First-principles data

Q: What does r²SCAN-D4//PBE0-D3(BJ) give for gaseous AlI3 (10 Pa in 100 Pa of N2) (remark: not checked against measurements)?
A: The log10 of the fraction of formula units in monomeric form at equilibrium at 100 °C is -0.3, the log10 of the fraction of formula units in monomeric form at equilibrium at 200 °C is 0.0, the log10 of the fraction of formula units in monomeric form at equilibrium at 300 °C is 0.0 and the log10 of the fraction of formula units in monomeric form at equilibrium at 400 °C is 0.0.

Task: estimate the PBE0-D3(BJ) result for gaseous Al(CH3CH2CH2CH2)(CH3)2 (10 Pa diluted in 100 Pa N2) (remark: not checked against measurements).
Answer: log10 of the fraction of formula units in monomeric form at equilibrium at 100 °C 0.0, log10 of the fraction of formula units in monomeric form at equilibrium at 200 °C 0.0, log10 of the fraction of formula units in monomeric form at equilibrium at 300 °C 0.0 and log10 of the fraction of formula units in monomeric form at equilibrium at 400 °C 0.0

Q: What does CCSD(T)//PBE0-D3(BJ) give for gaseous ZrF4 (10 Pa in 100 Pa of N2) (remark: not checked against measurements)?
A: The log10 of the fraction of formula units in monomeric form at equilibrium at 100 °C is -1.7, the log10 of the fraction of formula units in monomeric form at equilibrium at 200 °C is -0.2, the log10 of the fraction of formula units in monomeric form at equilibrium at 300 °C is 0.0 and the log10 of the fraction of formula units in monomeric form at equilibrium at 400 °C is 0.0.

Task: estimate the PBE0-D3(BJ) result for gaseous NbI5 (10 Pa diluted in 100 Pa N2) (remark: not checked against measurements).
Answer: log10 of the fraction of formula units in monomeric form at equilibrium at 100 °C 0.0, log10 of the fraction of formula units in monomeric form at equilibrium at 200 °C 0.0, log10 of the fraction of formula units in monomeric form at equilibrium at 300 °C 0.0 and log10 of the fraction of formula units in monomeric form at equilibrium at 400 °C 0.0

Task: estimate the ωB97M-V//PBE0-D3(BJ) result for gaseous NbBr5 (10 Pa diluted in 100 Pa N2) (remark: not checked against measurements).
Answer: log10 of the fraction of formula units in monomeric form at equilibrium at 100 °C 0.0, log10 of the fraction of formula units in monomeric form at equilibrium at 200 °C 0.0, log10 of the fraction of formula units in monomeric form at equilibrium at 300 °C 0.0 and log10 of the fraction of formula units in monomeric form at equilibrium at 400 °C 0.0

Task: estimate the ωB97M(2)//PBE0-D3(BJ) result for gaseous Co(CO)4 (10 Pa diluted in 100 Pa N2) (remark: not checked against measurements; far from the other functionals).
Answer: log10 of the fraction of formula units in monomeric form at equilibrium at 100 °C -9.5, log10 of the fraction of formula units in monomeric form at equilibrium at 200 °C -5.9, log10 of the fraction of formula units in monomeric form at equilibrium at 300 °C -3.5 and log10 of the fraction of formula units in monomeric form at equilibrium at 400 °C -1.8

Q: What does ωB97M-V//PBE0-D3(BJ) give for gaseous ScBr3 (10 Pa diluted in 100 Pa N2) (remark: not checked against measurements)?
A: The log10 of the fraction of formula units in monomeric form at equilibrium at 100 °C is -6.8, the log10 of the fraction of formula units in monomeric form at equilibrium at 200 °C is -3.9, the log10 of the fraction of formula units in monomeric form at equilibrium at 300 °C is -2.1 and the log10 of the fraction of formula units in monomeric form at equilibrium at 400 °C is -0.8.

Task: estimate the r²SCAN-D4//PBE0-D3(BJ) result for gaseous AlH(CH3)2 (10 Pa in 100 Pa of N2) (remark: not checked against measurements).
Answer: log10 of the fraction of formula units in monomeric form at equilibrium at 100 °C -4.1, log10 of the fraction of formula units in monomeric form at equilibrium at 200 °C -1.8, log10 of the fraction of formula units in monomeric form at equilibrium at 300 °C -0.4 and log10 of the fraction of formula units in monomeric form at equilibrium at 400 °C 0.0

Q: What does PBE0-D3(BJ) give for gaseous NiCl2 (10 Pa diluted in 100 Pa N2) (remark: not checked against measurements; a ground state's spin is unsure)?
A: The log10 of the fraction of formula units in monomeric form at equilibrium at 100 °C is -3.6, the log10 of the fraction of formula units in monomeric form at equilibrium at 200 °C is -1.7, the log10 of the fraction of formula units in monomeric form at equilibrium at 300 °C is -0.4 and the log10 of the fraction of formula units in monomeric form at equilibrium at 400 °C is 0.0.

Q: What does r²SCAN-D4//PBE0-D3(BJ) give for gaseous HfI4 (10 Pa in 100 Pa of N2) (remark: not checked against measurements)?
A: The log10 of the fraction of formula units in monomeric form at equilibrium at 100 °C is 0.0, the log10 of the fraction of formula units in monomeric form at equilibrium at 200 °C is 0.0, the log10 of the fraction of formula units in monomeric form at equilibrium at 300 °C is 0.0 and the log10 of the fraction of formula units in monomeric form at equilibrium at 400 °C is 0.0.

Task: estimate the ωB97M(2)//PBE0-D3(BJ) result for gaseous TaBr5 (10 Pa in 100 Pa of N2) (remark: not checked against measurements).
Answer: log10 of the fraction of formula units in monomeric form at equilibrium at 100 °C 0.0, log10 of the fraction of formula units in monomeric form at equilibrium at 200 °C 0.0, log10 of the fraction of formula units in monomeric form at equilibrium at 300 °C 0.0 and log10 of the fraction of formula units in monomeric form at equilibrium at 400 °C 0.0

Task: estimate the ωB97M-V//PBE0-D3(BJ) result for gaseous TaF5 (10 Pa diluted in 100 Pa N2) (remark: not checked against measurements).
Answer: log10 of the fraction of formula units in monomeric form at equilibrium at 100 °C -1.8, log10 of the fraction of formula units in monomeric form at equilibrium at 200 °C 0.0, log10 of the fraction of formula units in monomeric form at equilibrium at 300 °C 0.0 and log10 of the fraction of formula units in monomeric form at equilibrium at 400 °C 0.0

Task: estimate the r²SCAN-D4//PBE0-D3(BJ) result for gaseous Al(C2H5)3 (10 Pa diluted in 100 Pa N2) (remark: not checked against measurements).
Answer: log10 of the fraction of formula units in monomeric form at equilibrium at 100 °C 0.0, log10 of the fraction of formula units in monomeric form at equilibrium at 200 °C 0.0, log10 of the fraction of formula units in monomeric form at equilibrium at 300 °C 0.0 and log10 of the fraction of formula units in monomeric form at equilibrium at 400 °C 0.0

Task: estimate the PBE0-D3(BJ) result for gaseous WO2Cl2 (10 Pa diluted in 100 Pa N2) (remark: not checked against measurements).
Answer: log10 of the fraction of formula units in monomeric form at equilibrium at 100 °C 0.0, log10 of the fraction of formula units in monomeric form at equilibrium at 200 °C 0.0, log10 of the fraction of formula units in monomeric form at equilibrium at 300 °C 0.0 and log10 of the fraction of formula units in monomeric form at equilibrium at 400 °C 0.0

Q: What does ωB97M(2)//PBE0-D3(BJ) give for gaseous TiF4 (10 Pa diluted in 100 Pa N2) (remark: not checked against measurements)?
A: The log10 of the fraction of formula units in monomeric form at equilibrium at 100 °C is 0.0, the log10 of the fraction of formula units in monomeric form at equilibrium at 200 °C is 0.0, the log10 of the fraction of formula units in monomeric form at equilibrium at 300 °C is 0.0 and the log10 of the fraction of formula units in monomeric form at equilibrium at 400 °C is 0.0.

Q: What does PBE0-D3(BJ) give for gaseous MoCl5 (10 Pa in 100 Pa of N2) (remark: not checked against measurements; a ground state's spin is unsure)?
A: The log10 of the fraction of formula units in monomeric form at equilibrium at 100 °C is 0.0, the log10 of the fraction of formula units in monomeric form at equilibrium at 200 °C is 0.0, the log10 of the fraction of formula units in monomeric form at equilibrium at 300 °C is 0.0 and the log10 of the fraction of formula units in monomeric form at equilibrium at 400 °C is 0.0.